DFT results

wurtzite GaN [P63mc], O on N's site next to a vacancy of N, charge +1, spin 1/2, about Cs symmetry, nucleus: N with 4 Ga at 1.94 to 1.97 Å, 1.96 Å from the atom with the most spin, mean of 2 alike
functional: DFT-HSE06
principal ¹⁴N hyperfine value (smallest in size): 7.27 MHz
principal ¹⁴N hyperfine value (middle in size): 7.30 MHz
principal ¹⁴N hyperfine value (largest in size): 10.6 MHz
core-polarization part of the isotropic ¹⁴N hyperfine coupling: -0.87 MHz